We ran r²SCAN+rVV10 on Ca$_5$HO$_4$ [I4/m, tetragonal] and found that its ρ is 3.17 g/cm3, its decomposition energy (negative if stable) is 138 meV per atom, its atomisation energy per atom is 5.07 eV per atom and its total DOS at the Fermi energy is 0.40 per eV per atom.

We ran VASP (PBEsol with hybrid band edges) on aluminum-doped germanium with a dopant concentration of 10^18.65 cm⁻³, grown at 900 °C under a hydrogen partial pressure of 10^−1.5 bar and subsequently annealed at 725 °C and found that its log₁₀ of the free-hole density n$_h$ in cm⁻³ is 18.65, its log₁₀ of the solubility C$_{sol}$ in cm⁻³ is 20.46 and its supersaturation expressed as a chemical potential difference is -0.847 eV.

When TaSe2Cl2 [P-1] is calculated with HSE06 hybrid DFT, the computed direct band gap is 1.71 eV.

We ran r2SCAN meta-GGA on the H interstitial (H$_{\mathrm{i}}$) in CaY$_4$Pd$_2$Bi [I4/mcm, tetragonal] and found that its binding energy for single-H insertion is 1.13 eV, its partial atomic volume of a single added H atom is 0.3 Å3 and its H-induced change in net cell magnetic moment (one atom added) is 0.00 Bohr magnetons.

When Ba$_5$Al$_4$HfO$_{13}$ [P6$_3$/mmc, hexagonal] is calculated with r2SCAN meta-GGA, the cell volume per atom is 14 Å³/atom.

We ran r2SCAN meta-GGA on a (10-12)-oriented surface of trigonal Gd2CuAuPb2 intermetallic [P3m1, No. 156] (remark: on the Cu side of (10−12), nearest to Cu) and found that its r²SCAN co-adsorption energy of adjacent CH$_4$ fragments is -1.08 eV.

When SmPtAgSn2 [P4/nmm] is calculated with r2SCAN meta-GGA (remark: 4f moments left out), the net spin moment is 0.0 Bohr magnetons per atom.

We ran HSE06 hybrid DFT on AlHF2 [C2] and found that its computed direct band gap is 7.16 eV.